DFT results

Cu2Ni5Ti (I4/mmm, no. 139) | HISS | DOS near E_F (about ±0.4 eV): 0.309 states/eV per atom
C7Hf2NbTa4 (I4mm, no. 107), B_C (site 7 of 7), dopant: B, 14.3% | HSE | DOS near E_F (about ±0.4 eV): 0.234 states/eV per atom
Rh4SbSn3Sr2 (C222, no. 21), Pb_Sn (5-fold site), 1 out of 9 | r²SCAN+SOC | DOS near E_F (about ±0.4 eV): 0.531 states/eV per atom
Ti2MoSi2 (P4/mbm), neutral Ti-on-Mo antisite, 40-atom cell | r²SCAN | DOS near E_F (about ±0.4 eV): 0.449 states/eV per atom